DFT results

- m-hafnium(IV) oxide, titanium on the hafnium site: r2SCAN, against HSE06's band edges defect's donor level, below the conduction-band bottom 5.20 eV, defect's acceptor level, above the valence-band top 3.93 eV, defect's deepest level, from the nearer band edge 1.76 eV, peak of the defect's emission 3.04 eV, defect's classical barrier to capture 2.57 eV
- Mg3TeSe2 (Cc): derived from HSE06, and from the study of doping limits (r2SCAN+rVV10, against HSE06's band edges) span between the two doping limits 3.29 eV
- (110)-oriented Ga2Nb4C surface (F-43m): r2SCAN surface energy 2.37 J/m2
- Nb4ZnSi (P4/mcc), (112) surface: learned potential, on a structure that it relaxed and DFT didn't adsorption energy of CO by a learned potential, on a structure that it relaxed and DFT didn't -1.88 eV